{"compound": "L12 Pt3Ag", "space_group": "Pm-3m", "system": "Nb substituting for Pt, 1 in 24", "method": "MS-B86bl", "D(E) averaged from about 0.4 eV below to about 0.4 eV above E_F [states/eV per atom]": 0.763}
{"compound": "SrMgIn2Al", "space_group": "I-4m2", "method": "N12", "D(E) averaged from about 0.4 eV below to about 0.4 eV above E_F [states/eV per atom]": 0.316}
{"compound": "cubic AgAl7", "space_group": "Fm-3m", "method": "GGA-PBEsol", "D(E) averaged from about 0.4 eV below to about 0.4 eV above E_F [states/eV per atom]": 0.364}
{"compound": "cubic molybdenum monocarbide", "method": "DFT-LDA", "D(E) averaged from about 0.4 eV below to about 0.4 eV above E_F [states/eV per atom]": 0.593}
{"compound": "Ru2B3C", "space_group": "Fmm2", "method": "r²SCAN", "D(E) averaged from about 0.4 eV below to about 0.4 eV above E_F [states/eV per atom]": 0.423, "highest Γ-point phonon frequency of the simulation cell [cm-1]": 822.9}
{"compound": "cubic InBi (indium bismuthide)", "space_group": "F-43m", "method": "HSE", "D(E) averaged from about 0.4 eV below to about 0.4 eV above E_F [states/eV per atom]": 0.065}
{"compound": "cubic Ti2Cu3NiAl2", "space_group": "Pn-3m", "method": "r²SCAN", "D(E) averaged from about 0.4 eV below to about 0.4 eV above E_F [states/eV per atom]": 0.401}
{"compound": "ZrSnS2Se2", "system": "Al substituting for Sn in a sheet, under -0.5% of biaxial strain in its plane, 25% Al", "method": "optB88-vdW", "D(E) averaged from about 0.4 eV below to about 0.4 eV above E_F [states/eV per atom]": 0.334}
{"compound": "trigonal PtSeTe", "space_group": "P-3m1", "system": "neutral missing Se atom (v_Se), supercell of 24 atoms", "method": "rev-vdW-DF2", "D(E) averaged from about 0.4 eV below to about 0.4 eV above E_F [states/eV per atom]": 0.388}
{"compound": "orthorhombic Ba2PdO3", "space_group": "Immm", "method": "DFT-LDA", "D(E) averaged from about 0.4 eV below to about 0.4 eV above E_F [states/eV per atom]": 0.254}
{"compound": "trigonal SnPtSe4", "space_group": "P-3m1", "system": "substitutional W impurity at the Sn site (W_Sn), 1/4 substitution", "method": "rev-vdW-DF2", "D(E) averaged from about 0.4 eV below to about 0.4 eV above E_F [states/eV per atom]": 0.336}
{"compound": "tetragonal Ti4Pd4Zn", "space_group": "I4/mmm", "method": "optB88-vdW", "D(E) averaged from about 0.4 eV below to about 0.4 eV above E_F [states/eV per atom]": 0.994}